Task: estimate the r2SCAN+rVV10 result for H2S/aminated m-HfO2(001) (3.8 μ-NH2 and 3.8 μ-OH per nm²) (non-dissociative adsorption, θ = 0.95 nm⁻²) (remark: the surface is metastable, as it has a lower form).
Answer: surface preparation energy (distortion to the adsorption geometry) 0.12 eV, energy cost of distorting the adsorbate from its free geometry to its adsorbed geometry 0.01 eV, interaction energy of the deformed adsorbate and surface -0.66 eV, ΔE_c,nl on adsorption (nonlocal dispersion term) -0.20 eV, adsorption-induced change in zero-point energy 0.07 eV and highest adsorbate harmonic frequency 2679 cm⁻¹

Q: What does r2SCAN+rVV10 give for dicobalt hexacarbonyl tert-butylacetylene adsorbed on α-quartz SiO2(0001) with 9.7 geminal silanols per nm² (non-dissociative adsorption, θ = 0.70 nm⁻²)?
A: The surface preparation energy (distortion to the adsorption geometry) is 0.02 eV, the energy cost of distorting the adsorbate from its free geometry to its adsorbed geometry is 0.01 eV, the interaction energy of the deformed adsorbate and surface is -0.82 eV and the ΔE_c,nl on adsorption (nonlocal dispersion term) is -0.59 eV.

Q: What does r2SCAN+rVV10 give for SnCl4/hydroxylated α-Al2O3(0001), bridging OH density 15.3 nm⁻² (non-dissociative adsorption, θ = 0.73 nm⁻²) (remark: a bond of the surface opens)?
A: The surface preparation energy (distortion to the adsorption geometry) is 1.14 eV, the energy cost of distorting the adsorbate from its free geometry to its adsorbed geometry is 2.13 eV, the interaction energy of the deformed adsorbate and surface is -4.40 eV, the ΔE_c,nl on adsorption (nonlocal dispersion term) is -0.49 eV, the adsorption-induced change in zero-point energy is 0.03 eV and the highest adsorbate harmonic frequency is 350 cm⁻¹.

Task: estimate the r2SCAN+rVV10 result for SiMe3(OMe) adsorbed on Si(100)-(2×1), with one OH and one H on each dimer, and every OH on the same side of the row (non-dissociative adsorption, θ = 0.85 nm⁻²).
Answer: surface preparation energy (distortion to the adsorption geometry) 0.23 eV, energy cost of distorting the adsorbate from its free geometry to its adsorbed geometry 0.04 eV, interaction energy of the deformed adsorbate and surface -0.98 eV and ΔE_c,nl on adsorption (nonlocal dispersion term) -0.28 eV